Crystal & Space group & Case & Theory & Remark & Result \\
\hline
HfZr2N(010) surface & Immm & 4.4 Å thick film & HSE06 & - & N(E) within ~0.2 eV of EF 0.478 states/eV per atom \\
Li2O & Fm-3m & Mo substituting for Li, 1 in 32 & PBEsol & doubtful: two programs disagree under PBEsol & highest spin magnetic moment among all atomic sites 2.205 μ_B \\
HfAlC2(110) surface & P4/mmm & 9.0 Å thick film & r2SCAN & - & vacuum work function 4.3 eV \\
RbAuZnS2 & C2/m & - & GW (G₀W₀@r²SCAN) & - & calculated max. energy gap near EF 3.008 eV; calculated HOMO-LUMO gap 3.008 eV \\